Computed values

Sc2Mn3RuSi4 [C222] / PBEsol (remark: doubtful: it relaxed to a cell whose proportions differ from the given one's by over 8%) / mean density of states in a window of roughly ±0.4 eV centred on E_F 0.631 states/eV per atom / spin polarization near the Fermi level -10.40 % / G_VRH 60.81 GPa / Hill Young's modulus E_H 161.6 GPa / frequency of the highest optical mode at Γ in the computed cell 493.0 cm-1 / maximum spin magnetic moment on a single atom 2.244 μB
Ba4Se3SI4 [C2] / PBEsol (remark: doubtful) / conduction-band effective mass 0.57 m_e
scheelite-type BaWO4 / LDA / mean atomic volume 15.8 Å^3/atom
WNi2 [Immm], +1% biaxial strain in the (001) plane / r2SCAN+rVV10 / mean atomic volume 12.2 Å^3/atom